Computed values

| formula | symmetry | theory | remark | result |
|---|---|---|---|---|
| corundum-type gallia | - | r2SCAN+D3(BJ) | doubtful: it includes the strain energy of another functional's geometry | energy relative to the C2/m structure -36.17 meV/atom |
| CHf4N2 | Cmme, No. 67 | DFT-PBEsol | - | energy of formation -1.43 eV/atom |
| Br4LiSc | Cmmm, No. 65 | DFT (LDA) | - | energy of formation -1.96 eV/atom |
| MgO6Si2Zn | R3, No. 146 | rigid-ion Morse (force field) | - | elastic constant C44 63.72 GPa; Poisson's ratio (Hill average) 0.322; longitudinal speed of sound in a polycrystal 8.249 km/s; transverse speed of sound in a polycrystal 4.229 km/s; elastic Debye temperature 673.9 K |